Simulation summary

| compound | space group | case | observed | functional | remark | result |
|---|---|---|---|---|---|---|
| KPt5 | P6/mmm | - | - | DFT-r2SCAN | - | ΔEf -0.13 eV atom⁻¹ |
| BC2N | Pmm2 | - | - | r²SCAN+rVV10 | - | volume 5.8 Å3/atom |
| Ti3TaO3N | P4mm | - | - | DFT-r2SCAN | - | ΔEf -2.16 eV atom⁻¹ |
| Zn2SiO4 | I-42d | - | - | DFT-r2SCAN | - | incompressibility 150 GPa |
| LiNi7Mo8O32 | C2 | - | - | DFT-r2SCAN | the magnetic order is undecided | maximum local magnetic moment 1.61 μB; net magnetization 0.02 T; magnitude of the spin polarization at the Fermi level 76 %; energy of the lowest non-ferromagnetic order relative to the ferromagnetic state -3 meV per magnetic atom |
| CsKAgNbS4 | C2/c | - | - | DFT-r2SCAN | - | electron effective mass in the lightest direction 2.21 m_e; m*e along the heaviest axis 21 m_e; vertical energy gap from the conduction band edge to the next band up 0.11 eV; smallest vertical gap to the next band up among states near the conduction band edge 0.02 eV; absolute CBM offset between spin channels 0.00 eV; hole effective mass in the lightest direction 0.91 m_e |
| Na3V4B10F2 | R-3m | - | - | DFT-r2SCAN | - | magnetization M 0.00 μB per atom |
| K2CuAlP2 | P-4m2 | - | - | r²SCAN+rVV10 | - | magnetization M 0.00 μB per atom |
| HfGeSi | Cmcm | (021) surface, slab: large | - | DFT-r2SCAN | - | adsorption energy E_ads of H at the r2SCAN level -0.53 eV |
| CdP2O6N2H6 | P3 | - | - | r²SCAN+D4 | - | incompressibility 42 GPa |
| Cs11La13N2Se18S5 | Pm | - | - | DFT-r2SCAN | - | incompressibility 32 GPa |
| A-site-ordered perovskite SrCu3Ti4O12 | - | - | - | HSE06 (on a learned potential's structures, which DFT didn't relax again where its forces were small, with any size correction from that potential's own relaxations, and in HSE06's lattice) | here with no correction for the supercell's size | O vacancy migration barrier along the lowest-energy path (HSE06) 0.71 eV |
| TaPt3 (010) | Pmmn | slab: large | - | the study of adsorption in BEEF-vdW (on RPBE's structures) | - | BEEF-vdW ensemble uncertainty in the C adsorption energy 0.29 eV; BEEF-vdW ensemble uncertainty in the O adsorption energy 0.19 eV; BEEF-vdW ensemble uncertainty in the adsorption energy difference between C and O 0.43 eV |
| K2TlIn9Ga6O24 | C2/m | - | - | DFT-r2SCAN | - | incompressibility 156 GPa |
| Hg7Te | P-4m2 | - | - | r²SCAN+rVV10 | - | volume 27.0 Å3/atom |
| Ca2Sb2O7 | Fd-3m | element: O | - | DFT-r2SCAN | - | avg. screening shift (O 1s) 1.76 eV |
| alpha-GaGeTe | - | - | - | an optimally tuned hybrid (PBE-based, with a spin-orbit correction) | - | theoretical optimally tuned hybrid-functional separation between the lowest direct gap and the fundamental gap 0.00 eV |
| Ca2Hf3S8 | Pbam | - | - | DFT-r2SCAN | - | incompressibility 26 GPa |
| 2H-SnS2 | P-3m1 | - | density 4.5 g/cm³ (288 to 298 K), cohesive energy 3.49 eV per atom (heats of formation) | r²SCAN+rVV10 | - | ρ 4.38 g cm⁻³; cohesion energy 3.73 eV atom⁻¹ |
| Cs5Ge3 | Amm2 | - | - | DFT-r2SCAN | - | volume 62.0 Å3/atom |
| Cs2NaYBr6 | I4/m | - | - | r²SCAN+U ΔSCF, scaled to measurement | - | estimated position of the lowest-energy 4f–5d absorption of trivalent cerium 3.47 eV |
| TiTa2O7 (001) | P-1 | - | - | DFT-r2SCAN | - | IP 6.75 eV |
| K2LaSb3O10 | P23 | - | - | DFT-HSE06 | - | theoretical minimum direct energy gap 2.57 eV |
| Pb3SnTe4 | Pmm2 | - | - | DFT-HSE06 | without spin-orbit coupling | theoretical band-gap energy 0.68 eV |